{"formula": "indium aluminum nitride (InAlN2)", "sg": "I-42d, no. 122", "case": "biaxial ε∥ = +1.2%, (001) plane", "xc": "MACE-MPA-0+D3(BJ) (machine-learned potential)", "cell volume per atom [Å³ per atom]": 13}
{"formula": "Ti4CdSnC2", "sg": "P-6m2", "xc": "GGA-PBE", "cell volume per atom [Å³ per atom]": 15}